Compound & Symmetry & Method & Result \\
\hline
Co1 I1 Se1 & #59 & r²SCAN+rVV10 & unscreened Drude plasma frequency ħω_p 2.02 eV; smallest eigenvalue of the unscreened plasma frequency tensor 0.74 eV; position of the lowest plasmon resonance 19.44 eV; opaque-surface solar absorptance α_sol 60 %; luminous transmittance T_lum for a 10 nm thin film 38 %; spectral width of the indefinite-permittivity range 0.09 eV \\
MnFe4 & I4/m & r2SCAN & unscreened Drude plasma frequency ħω_p 5.74 eV; smallest eigenvalue of the unscreened plasma frequency tensor 5.49 eV; position of the lowest plasmon resonance 7.05 eV; quasi-static Q_LSPR (−ε_1/ε_2) at 633 nm 0.06; opaque-surface solar absorptance α_sol 40 %; luminous transmittance T_lum for a 10 nm thin film 28 % \\
Ba1 In4 La1 Pd2 & #38 & r2SCAN & unscreened Drude plasma frequency ħω_p 3.35 eV; smallest eigenvalue of the unscreened plasma frequency tensor 3.15 eV; position of the lowest plasmon resonance 11.60 eV; opaque-surface solar absorptance α_sol 42 %; luminous transmittance T_lum for a 10 nm thin film 23 %; spectral width of the indefinite-permittivity range 0.00 eV \\
Al3 Cu1 Y1 & #62 & r2SCAN & unscreened Drude plasma frequency ħω_p 3.62 eV; smallest eigenvalue of the unscreened plasma frequency tensor 2.47 eV; position of the lowest plasmon resonance 14.93 eV; opaque-surface solar absorptance α_sol 39 %; luminous transmittance T_lum for a 10 nm thin film 15 %; spectral width of the indefinite-permittivity range 0.00 eV \\
HfAsTe & Immm & r2SCAN & unscreened Drude plasma frequency ħω_p 1.68 eV; smallest eigenvalue of the unscreened plasma frequency tensor 1.31 eV; position of the lowest plasmon resonance 19.08 eV; opaque-surface solar absorptance α_sol 52 %; luminous transmittance T_lum for a 10 nm thin film 36 %; spectral width of the indefinite-permittivity range 0.00 eV \\
P1 Sc4 Se2 Te1 & #10 & r2SCAN & unscreened Drude plasma frequency ħω_p 3.45 eV; smallest eigenvalue of the unscreened plasma frequency tensor 2.57 eV; position of the lowest plasmon resonance 17.86 eV; opaque-surface solar absorptance α_sol 57 %; luminous transmittance T_lum for a 10 nm thin film 58 %; spectral width of the indefinite-permittivity range 0.54 eV \\
As3 Bi2 Te1 Y6 & #12 & r²SCAN+rVV10 & unscreened Drude plasma frequency ħω_p 3.04 eV; smallest eigenvalue of the unscreened plasma frequency tensor 2.82 eV; position of the lowest plasmon resonance 0.77 eV; onset of interband transitions 0.75 eV; spectral width of the transmission window above the plasmon 0.00 eV; opaque-surface solar absorptance α_sol 64 % \\
Ca4 Te5 Y1 & #139 & r²SCAN+rVV10 & unscreened Drude plasma frequency ħω_p 2.32 eV; smallest eigenvalue of the unscreened plasma frequency tensor 0.81 eV; position of the lowest plasmon resonance 1.05 eV; onset of interband transitions 2.83 eV; spectral width of the transmission window above the plasmon 1.79 eV; opaque-surface solar absorptance α_sol 75 % \\
Co1 Pt1 Si4 & #166 & r2SCAN & unscreened Drude plasma frequency ħω_p 4.91 eV; smallest eigenvalue of the unscreened plasma frequency tensor 4.21 eV; position of the lowest plasmon resonance 21.41 eV; opaque-surface solar absorptance α_sol 48 %; luminous transmittance T_lum for a 10 nm thin film 42 %; spectral width of the indefinite-permittivity range 0.00 eV \\
Na2 Pb1 Pd1 & #12 & r2SCAN & unscreened Drude plasma frequency ħω_p 2.98 eV; smallest eigenvalue of the unscreened plasma frequency tensor 2.42 eV; position of the lowest plasmon resonance 9.95 eV; quasi-static Q_LSPR (−ε_1/ε_2) at 633 nm 0.23; opaque-surface solar absorptance α_sol 48 %; luminous transmittance T_lum for a 10 nm thin film 41 % \\
Ge3 Pd9 Sr1 & #12 & r2SCAN & unscreened Drude plasma frequency ħω_p 3.48 eV; smallest eigenvalue of the unscreened plasma frequency tensor 2.97 eV; quasi-static Q_LSPR (−ε_1/ε_2) at 633 nm 0.34; opaque-surface solar absorptance α_sol 38 %; luminous transmittance T_lum for a 10 nm thin film 27 %; spectral width of the indefinite-permittivity range 0.00 eV \\
Mg2 Ni1 Pt1 & #65 & r2SCAN & unscreened Drude plasma frequency ħω_p 6.26 eV; smallest eigenvalue of the unscreened plasma frequency tensor 5.65 eV; position of the lowest plasmon resonance 15.51 eV; quasi-static Q_LSPR (−ε_1/ε_2) at 633 nm 0.47; opaque-surface solar absorptance α_sol 32 %; luminous transmittance T_lum for a 10 nm thin film 26 % \\